K2Ni3S2 (space group No. 166); r²SCAN; density 3.22 g/cm³; energy above competing phases 313 meV/atom; cohesive energy 3.50 eV/atom; states at Fermi level 0.41 per eV per atom
Fe(BF4)F (space group No. 85); r²SCAN+U; density 3.33 g/cm³
Na2Sr2(O2)3 (space group No. 199); r²SCAN; density 3.95 g/cm³; energy above competing phases 68 meV/atom; cohesive energy 3.95 eV/atom
CuMnSeI (space group Pmm2); r²SCAN+rVV10; density 5.41 g/cm³; energy above competing phases 102 meV/atom; cohesive energy 3.43 eV/atom
YHSe (space group No. 194); GGA-PBE; density 5.57 g/cm³; energy above competing phases 31 meV/atom; cohesive energy 4.45 eV/atom
Sr3SiH2 (space group Pnma); r²SCAN; density 3.24 g/cm³; energy above competing phases 46 meV/atom; cohesive energy 2.97 eV/atom
V2NiB2 (space group No. 127); r²SCAN; density 6.53 g/cm³; energy above competing phases 87 meV/atom; cohesive energy 5.93 eV/atom; states at Fermi level 0.71 per eV per atom
Sc3Sn (space group No. 221); r²SCAN; density 4.57 g/cm³; energy above competing phases 7 meV/atom; cohesive energy 4.34 eV/atom; states at Fermi level 0.63 per eV per atom
FeVO3 (space group No. 62); r²SCAN; density 4.75 g/cm³; energy above competing phases 40 meV/atom; cohesive energy 5.72 eV/atom
NaTl2O2F3 (space group No. 166); r²SCAN+rVV10; density 7.67 g/cm³; cohesive energy 3.50 eV/atom
CoO2 (space group Pnnm), no spin; r²SCAN; density 6.02 g/cm³; cohesive energy 4.53 eV/atom; states at Fermi level 1.274 per eV per atom
GeAs2O4F2 (space group No. 15); GGA-PBE; density 3.16 g/cm³; energy above competing phases -5 meV/atom; cohesive energy 4.34 eV/atom